Simulation summary

ZrTaVSi6 (P2, #3)
functional: PET-OMAD-S (machine-learned potential)
shear modulus (Hill average): 110.0 GPa
Young's modulus (Hill average): 267.2 GPa
Poisson's ratio (Hill average): 0.215
longitudinal speed of sound in a polycrystal: 6.918 km/s
transverse speed of sound in a polycrystal: 4.170 km/s
elastic Debye temperature: 565.1 K

ScNbSi2 (Pmn2_1, #31), under biaxial strain of +1.2% in the (010) plane
functional: GGA-PBEsol
lattice constant a: 3.703 Å
lattice constant b: 6.809 Å
lattice constant c: 5.190 Å
density: 4.925 g/cm³
mean distance to the nearest neighbour: 2.534 Å
shortest distance from Si to its first shell of neighbours: 2.427 Å